rev-vdW-DF2 gives substrate-free 1L 2H-WSe2 containing an intralayer Pt interstitial (remark: the same atoms are lower as another defect; not checked against measurements) a binding energy of the free neutral atom to the sheet (positive if bound) of 1.69 eV.
HSE06 predicts that Au adsorbed on free-standing single-layer 2H-WS2 (remark: not checked against measurements) has a binding energy of the free neutral atom to the sheet (positive if bound) of 0.38 eV.
rev-vdW-DF2 gives an adatom of F on free-standing monolayer 2H-MoTe2 (remark: not checked against measurements) a binding energy of the free neutral atom to the sheet (positive if bound) of 2.55 eV.
r2SCAN+rVV10 gives an in-layer molybdenum interstitial in freestanding single-layer 2H-MoS2 biaxially stretched by 4% (remark: not checked against measurements) a binding energy of the free neutral atom to the sheet (positive if bound) of 3.26 eV.
rev-vdW-DF2 predicts that platinum adatom on free-standing single-layer 1T-SnS2 (remark: not checked against measurements) has a binding energy of the free neutral atom to the sheet (positive if bound) of 5.10 eV.
rev-vdW-DF2 predicts that Sn adsorbed on free-standing single-layer 2H-MoSe2 (remark: not checked against measurements) has a binding energy of the free neutral atom to the sheet (positive if bound) of 1.12 eV.